## Mg₂YAg [F4̄3m, #216]
MS0 results
average DOS within approximately ±0.2 eV of the Fermi level: 0.581 states/eV per atom
average Fermi velocity: 4.547 10⁵ m/s

## Al₅N₂P₂Sb [R3m, #160], on the lattice of Ga5N2P2Sb
AM05 results
remark: doubtful
average DOS within approximately ±0.2 eV of the Fermi level: 0.186 states/eV per atom

## VMo [Pm3̄m, #221]
mBEEF results
average DOS within approximately ±0.2 eV of the Fermi level: 0.644 states/eV per atom
average Fermi velocity: 7.057 10⁵ m/s

## L12 TiPt3 [Pm-3m]
r2SCAN+SOC results
remark: doubtful
average DOS within approximately ±0.2 eV of the Fermi level: 0.369 states/eV per atom

## Si₇C [P4̄m2, #115]
LDA results
average DOS within approximately ±0.2 eV of the Fermi level: 0.058 states/eV per atom

## NbNiCo4 [F-43m], on the lattice of NbIrCo4
SOGGA results
average DOS within approximately ±0.2 eV of the Fermi level: 1.754 states/eV per atom
spin polarization near the Fermi level: -67.63 %
largest local magnetic moment (spin contribution): 1.106 μ_B

## ZrNbCN [P2₁/m, #11]
HSE06 results
average DOS within approximately ±0.2 eV of the Fermi level: 0.277 states/eV per atom

## LaPt3Al2 [P6/mmm]
WC results
average DOS within approximately ±0.2 eV of the Fermi level: 0.344 states/eV per atom

## Zr₂Ti₂SnSb [I4mm, #107]
WC results
average DOS within approximately ±0.2 eV of the Fermi level: 0.863 states/eV per atom

## Sc3Ag2Al [P-3m1]
HSE06 results
average DOS within approximately ±0.2 eV of the Fermi level: 0.591 states/eV per atom

## Hf2ZrAl3 [Cmmm], on the lattice of Hf2ZrIn3
LDA results
average DOS within approximately ±0.2 eV of the Fermi level: 0.827 states/eV per atom

## Ta₄Mo₃ [R3̄m, #166]
r2SCAN+D3(BJ)+SOC results
average DOS within approximately ±0.2 eV of the Fermi level: 0.686 states/eV per atom

## Ta₂ZnC [R3̄m, #166]
LDA results
average DOS within approximately ±0.2 eV of the Fermi level: 0.323 states/eV per atom
average Fermi velocity: 3.655 10⁵ m/s

## Co₂PtNi [I4/mmm, #139]
AM05 results
average DOS within approximately ±0.2 eV of the Fermi level: 1.159 states/eV per atom
average Fermi velocity: 2.954 10⁵ m/s
spin polarization near the Fermi level: -69.59 %
largest local magnetic moment (spin contribution): 1.774 μ_B

## CsAg₅Bi₂ [P3m1, #156]
optB88-vdW results
average DOS within approximately ±0.2 eV of the Fermi level: 0.342 states/eV per atom

## Ca₂AuZn₃ [R3̄m, #166]
HSEsol+SOC results
average DOS within approximately ±0.2 eV of the Fermi level: 0.457 states/eV per atom